Task: estimate the vdW-DF-C09 result for SrLa3MgIn3 (R3m).
Answer: near-Fermi-level density of states (DOS, window half-width ≈ 0.4 eV) 0.777 states/eV per atom

Task: estimate the MACE-MPA-0+D3(BJ) (machine-learned potential) result for Ga2SSeTe (Cc) (remark: without LO-TO splitting).
Answer: highest Γ-point phonon frequency 368 1/cm

Task: estimate the DFT-r2SCAN result for the (11-20) surface plane of NaScS2 (R-3m) (3.7 Å film).
Answer: surface energy per unit area 0.64 J m-2

Q: What does DFT-HSE06 give for MgSiPAs (I212121)?
A: The length of lattice vector a is 5.769 Å, the b is 5.846 Å, the c is 10.42 Å, the calculated density is 2.991 g cm⁻³, the average nearest-neighbor distance is 2.355 Å and the mean Si–neighbor distance (4 nearest neighbors) is 2.301 Å.

Q: What does DFT-HSE06 give for Ni3Fe (P4/nmm) (remark: doubtful: it includes the strain energy of another functional's geometry)?
A: The E_form is -0.04 eV atom⁻¹.

Q: What does DFT-r2SCAN give for Li2MgSnSe4 (Pc)?
A: The E_form is -1.12 eV atom⁻¹.

Task: estimate the DFT (LDA) result for Fe3CoSi4 (R3).
Answer: near-Fermi-level density of states (DOS, window half-width ≈ 0.4 eV) 0.843 states/eV per atom, near-EF spin polarization -3.33 % and highest spin magnetic moment among all atomic sites 0.338 Bohr magnetons

Q: What does HISS give for a (100) film of Co3PtNi2 (about 11 Å thick (on the ordered crystal's own axes), with Fe for the outermost Ni) (remark: doubtful: the cells may be in different spin or electronic states, so their differences needn't come from the stated change)?
A: The E_vac − EF is 3.97 eV.